DFT results

1. 4H-carborundum [No. 186], Ti_{i} defect, 4H, Q = +2, 2 unpaired e⁻, carrier–phonon scattering omitted, 1e20 cm⁻³ defects, trace/3: r²SCAN + T-matrix and Boltzmann transport (remark: this method missed its lab check on dopants that give free carriers; the defect's scattering is probably a little low; leaves out scattering by the defect's spin or reorientation) drop in κ_lat at T = 300 K 50 %, increase in thermal resistivity at 300 K 2.3 m K/kW